DFT results

We ran HSE06-D3(BJ)//r2SCAN+rVV10 on the etch step (*O)SiF3 + HF(g) + NH3(g) → *OH + NH3(g) + SiF4(g) (HF breaking the last Si-O back bond, with NH3 as the proton's relay; once the site has reacted with 2 HF) on amorphous SiO2 with 1.4 free OH per nm² (at the Si that starts bonded to F at 1.56, F at 1.57, F at 1.58 and O at 1.59 Å, whose 1.59 Å bond breaks, 1.45 nm² cell) (remark: r2SCAN+rVV10 missed its lab check on barriers; a barrierless path may exist; a higher saddle may lie on the way; one patch of a glass that a learned potential made; one site of one small amorphous model; the saddle covers only a later part of the step; the surface is metastable, as it has a lower form) and found that its activation energy barrier with the start of the path taken as zero is 0.38 eV, its transition-state energy relative to the separated reactants is -0.97 eV and its overall activation energy (maximum energy rise from any state to any later state, desorption included) is 1.38 eV.